DFT results

Sr4SnS5 (Imm2); HSE06; average volume per atom 27.1 Å^3/atom
SrAl2Sb2O7 (R32, no. 155); HSE06; calculated energy gap 4.38 eV
ZrNbGa (P63/mmc, no. 194); r2SCAN; calculated density 7.67 g cm⁻³; cohesive energy 5.44 eV atom⁻¹; DOS at the Fermi level 0.421 per eV per atom
TlBa2I5 (I4/mcm, no. 140); DD-r2SCANH with spin-orbit coupling; calculated energy gap 3.80 eV
magnesium metavanadate (C2, no. 5); r2SCAN+rVV10; calculated density 2.62 g cm⁻³; cohesive energy 5.82 eV atom⁻¹
Tl2PtTiSe4 (I4/mcm); r2SCAN+rVV10; calculated energy gap 0.72 eV
YRh2B2 (I4/mmm, no. 139); PBE; calculated density 7.62 g cm⁻³; ΔE vs. competing phases 44 meV per atom; cohesive energy 6.30 eV atom⁻¹; DOS at the Fermi level 0.27 per eV per atom
HoIrGe2 (Immm); PBEsol, quasi-harmonic to first order; mean linear CTE (300–1000 K, PBEsol) 8.9 10⁻⁶/K; PBEsol coefficient of linear thermal expansion (CLTE) at 300 K, averaged over the three axes 8.5 10⁻⁶/K; Grüneisen γ (PBEsol, 300 K) 1.61; thermal pressure coefficient αK_T at 300 K (PBEsol) 3.46 MPa/K